Simulation summary

rev-vdW-DF2 predicts that the reaction HfH(cyclo[CCHCHCHCH])(NH)* → Hf(cyclo[CCHCHCHCH])(NH)* + H* on Hf/N-terminated HfN(100) (remark: this method missed its lab check) has an E_a from the adsorbed reactant of 1.33 eV.
PW6B95-D3(BJ)//ωB97X-D3(BJ) predicts that the exchange reaction ZrF4(g) + BCl3(g) → ZrClF3(g) + BCl2F(g) (remark: not checked against measurements) has an enthalpy change of the reaction at 298 K of -39.6 kJ mol⁻¹.
HSE06-D3(BJ)//r2SCAN+rVV10 gives the reaction Al(THF)2* + 3 F* → Al vacancy + AlF3(THF)2(g) at a top Al atom (originally bonded to 6 F) on 6-coordinate surface site on α-AlF3(01-12) (lateral cell area of 1.92 nm²) (remark: not checked against measurements; a state may be metastable) an energy cost of releasing the etch product from the surface into the gas phase of 4.74 eV.
r²SCAN predicts that the hydrogen-nitrogen pair (H_i–N_P) in zinc-blende GaP in F-43m, #216 (charge +1, C3v symmetry, local vibrational mode: the 4th highest of 4) has a vibrational frequency in the harmonic approximation of 425 cm⁻¹, a harmonic frequency with the defect's H replaced by D of 416 cm⁻¹ and a harmonic wavenumber after ¹⁴N → ¹⁵N isotopic substitution at the defect N atom of 416 cm⁻¹.
RPBE gives a single Nb adatom on Ta(100) (remark: the same calculation in r2SCAN+rVV10 missed its lab check on barriers) an adatom migration barrier for hopping in the most favourable direction of 0.827 eV.
HSE06 on r2SCAN geometries gives a Zn atom (bonded to 4 O; 3.64 Å from the defect) at an O vacancy holding one H (charge -1; as H on metal; the missing O was bonded to 1 In and 3 Zn; nearest metals Zn at 1.7 Å, Zn at 1.9 Å, In at 2.1 Å, Zn at 2.6 Å and Zn at 2.9 Å) in amorphous InZnO_x (In/Zn = 1/5) (remark: such values missed their lab check; a learned potential made the glass; it may ionize in a larger cell; metals trap two of the electrons, and in HSE06 such forms are almost never as stable as charge +1) a C_Q(⁶⁷Zn) of 28.0 MHz.
HSE06 gives a Si atom (bonded to 1 H at 1.58 Å and 3 Si at 2.33 to 2.34 Å; bonded to the added H; 5.9 Å into the Si from the interface) at interstitial H (charge +1; 6.8 Å into the Si from the interface) in a stack of pseudomorphic Si0.5Ge0.5 on Si(001) (remark: one small model of the interface) a ground-state IAO charge of Si of 0.23 e.
RPBE//rev-vdW-DF2 gives the fragmentation Si3H8(a) → SiH3SiH2(a) + SiH3(a) on (210)-oriented HfSi with silicon termination (axis convention b < c < a) an E_TS relative to the gas-phase reactant of -0.88 eV.
ωB97M-V//ωB97X-D3(BJ) predicts that gaseous Pt(CO)3(CNMe) (name: tricarbonyl(methyl isocyanide)platinum) has an energy of the relaxed cation relative to the cation at the neutral geometry of -1.07 eV.
HSE06 gives substitutional rhodium on the germanium site (Rh_Ge) in rutile GeO2 (charge +1, spin 1, about D2h symmetry, nucleus: O with 2 Ge at 1.90 to 1.91 Å and 1 Rh at 1.92 Å, 1.92 Å from the atom with the most spin, mean of 2 alike) a l = 1 component of the spin population in the atom's PAW sphere of 0.084 electrons.
LAK on r2SCAN geometries predicts that an O atom (bonded to 3 In and 1 Zn; 3.87 Å from the defect) at an O vacancy (charge 0; the missing O was bonded to 2 In and 2 Zn; nearest metals In at 1.6 Å, In at 1.8 Å, Zn at 2.3 Å, Zn at 2.5 Å and Zn at 3.2 Å) in amorphous In-Ga-Zn oxide (In:Ga:Zn = 3:1:1) (remark: such values missed their lab check; a learned potential made the glass; includes a lasting rearrangement of the glass) has a ¹⁷O C_Q of 1.61 MHz.
optB88-vdW//rev-vdW-DF2 gives the splitting of surface-bound SiH2I2 into adsorbed SiHI2 and one hydrogen adatom on the silicon-terminated (111) face of CoSi2 precovered with 5.4 cobalt atoms per square nanometer (simulation cell of 1.12 nm² in the surface plane) (remark: not checked against measurements; an adsorbed state may be short-lived; it may split as it lands) a ΔE_r (each adsorbed species calculated separately) of -0.46 eV.
r²SCAN gives a Ga atom (bonded to 4 O; 2.30 Å from the defect) at interstitial H (charge -1; as a hydroxyl; nearest metals Ga at 2.3 Å, Zn at 2.4 Å, Ga at 2.6 Å, Ga at 2.7 Å and Zn at 2.8 Å) in amorphous GaZnO_x (Ga/Zn = 1/2) (remark: such values missed their lab check; a learned potential made the glass; it may ionize in a larger cell; metals trap two of the electrons, and in HSE06 such forms are almost never as stable as charge +1) a C_Q(⁷¹Ga) of 10.2 MHz and an electric field gradient asymmetry parameter of 0.82.
PBEsol gives the band of the Ir-C stretch of CH3 bonded to Ir (one mode per cell) at the reacting site after the step GaMe3 → GaMe2* + Me* on adsorbate-free Ir(111) (lateral cell size 1.0 nm²) (remark: not checked against measurements; the product may have lower forms) a surface-normal component of the infrared intensity per cell of 0.0 km/mol.
ωB97M-V/SMD//B3LYP-D4 gives Si–O bond cleavage in Si(OH)3-OH by F⁻ in aqueous solution (microsolvated by 2 extra waters, 1 mol/L etchant, associative route) (remark: this method missed its lab check) a Gibbs free energy of the reactant complex relative to the separated reactants at 25 °C of -2.4 kJ mol⁻¹, a Gibbs energy of activation Δ‡G for TS1 measured from the isolated reactants (formation of the Si-F bond, 25 °C) of 18.5 kJ mol⁻¹, a free energy ΔG of the reaction intermediate referenced to infinitely separated reactants (adduct, 25 °C) of 11.9 kJ mol⁻¹, a ΔG(TS2, Si–O cleavage + H transfer) vs. separated reactants at 25 °C of 62.3 kJ mol⁻¹ and a ΔG of the product complex vs. separated reactants (25 °C) of 11.9 kJ mol⁻¹.
r2SCAN+rVV10//rev-vdW-DF2 gives the reaction Al(CH3CH(CH2)CH3)Cl2* → Al(CH3CH(CH2)CH3)Cl* + Cl* on Al/Cu-terminated η2-CuAl(001) (axes b < c < a) (remark: this method puts whole depositions too far uphill) a ΔE_r (each adsorbed species calculated separately) of 0.42 eV.
G0W0@ωB97X-D3(BJ)//ωB97X-D3(BJ) predicts that gaseous Mo(allyl)(CO)2 (name: (allyl)dicarbonylmolybdenum) (remark: not checked against measurements; a ground state's spin is unsure) has an E_B of occupied level 1 (numbered from the HOMO, degenerate levels grouped) of 7.3 eV, an E_B of occupied level 2 (numbered from the HOMO, degenerate levels grouped) of 7.6 eV, an E_B of occupied level 3 (numbered from the HOMO, degenerate levels grouped) of 7.9 eV, an E_B of occupied level 4 (numbered from the HOMO, degenerate levels grouped) of 9.2 eV, an E_B of occupied level 5 (numbered from the HOMO, degenerate levels grouped) of 9.5 eV and an E_B of occupied level 6 (numbered from the HOMO, degenerate levels grouped) of 11.2 eV.
LAK on r2SCAN geometries gives an O atom (bonded to 2 Ga and 1 Zn; 2.16 Å from the defect) at an O vacancy with one H 3.6 Å away (charge -1; as H on metal; the missing O was bonded to 2 Ga and 1 Zn; the metals nearest to the vacant site are Ga at 1.5 Å, Ga at 1.6 Å, Zn at 2.1 Å, Ga at 3.2 Å and Ga at 3.2 Å) in amorphous GaZnO_x (Ga/Zn = 2/1) (remark: such values missed their lab check; a learned potential made the glass; metals trap two of the electrons; includes a lasting rearrangement of the glass; the sign means little, as η is near 1) a ¹⁷O C_Q of -3.68 MHz.
r²SCAN predicts that Hf on Sn's site next to a vacancy of Sn in rutile SnO2 in P42/mnm (in the lowest form on its migration path) (remark: depends on the cell's size; not checked against measurements) has a relaxation volume ΔV_rel of the -4 charge state, Fermi energy at the valence band edge of 13.7 Å3 and a relaxation volume ΔV_rel of the -4 charge state, Fermi energy at the conduction band edge of -20.6 Å3.
r2SCAN on r2SCAN+rVV10 geometries gives a C atom (in C4H10AlO; bonded to 3 H and C; one of 2 alike) of the adsorbed product of the step N-H* + AlMe2(OiPr) → N-AlMe(OiPr)* + CH4 on TiN(111) with a full NH adlayer extending the nitrogen sublattice (adsorbed at a surface density of 1.08 × 10¹⁴ per cm²) (remark: an idealized termination; the product may have lower forms; the hole is probably overscreened in this small cell) a final-state Bader charge of C, including the core-hole charge of -1.15 e and an extra electrons in the adsorbate's Bader volumes with the core hole relative to the ground state (overestimate of charge transfer) of 0.52.
PBEsol with a finer k-mesh on r2SCAN+rVV10 geometries predicts that a shorted capacitor of polar (Pca21) Hf0.5Zr0.5O2 (001) between W(110) electrodes (8 cation planes thick, ordered alloy, bcc W strained to fit the film, abrupt single-domain model, polarization counted from cubic fluorite, with 1/2 O removed for each outermost cation at its top interface, at the bottom electrode) (remark: the same calculation in r2SCAN+rVV10 missed its lab check; includes any change in the interface's bonding) has a change in electron barrier height on polarisation reversal (pointing away from the electrode minus towards it) of -0.52 eV.
PBE0-D3(BJ)/SMD//B3LYP-D4 gives the Br2-induced oxidation in water of the In–Sb linkage in an InCl2(H2O)–SbH2 cluster representing InSb (with 3 extra water molecules treated explicitly, 1 mol L⁻¹ etchant, oxidation via a multistep mechanism) (remark: this method missed its lab check; includes the metal's uptake of water; the metal may hold too few waters) a Gibbs free energy of the reactant complex relative to the separated reactants at 25 °C of 16.6 kJ mol⁻¹, a Gibbs energy of the intermediate relative to the separated reactants (with the bond whole and no new group other than water on the metal after the oxidant has split, 25 °C) of -170.9 kJ/mol and a ΔG of the product complex vs. separated reactants (25 °C) of -208.9 kJ mol⁻¹.
transition-state theory with Eckart tunneling on PBE0-D3(BJ)//ωB97X-D3(BJ) predicts that the gas-phase protolysis WHCp2(OH) + H2O → WCp2(OH)2 + H2 (remark: the same calculation in ωB97M-V missed its lab check on rates) has a common logarithm of the high-pressure limiting rate coefficient in cm³ molecule⁻¹ s⁻¹ at 100 °C of -38.7, a common logarithm of the high-pressure limiting rate coefficient in cm³ molecule⁻¹ s⁻¹ at 200 °C of -33.2, a common logarithm of the high-pressure limiting rate coefficient in cm³ molecule⁻¹ s⁻¹ at 300 °C of -29.6 and a common logarithm of the high-pressure limiting rate coefficient in cm³ molecule⁻¹ s⁻¹ at 400 °C of -27.1.
optB86b-vdW predicts that a ZrSSe (S-Zr-Se from the bottom) on PtSe2 bilayer with the PtSe2 layer on AbC and the ZrSSe layer on BcA sites (bottom-up stacking notation, uppercase anions, strained into a commensurate 1×1 cell) (remark: not checked against measurements) has a valence band edge referenced to the upper vacuum level of -5.911 eV and a conduction band edge E_c relative to the vacuum level on the upper side of -5.342 eV.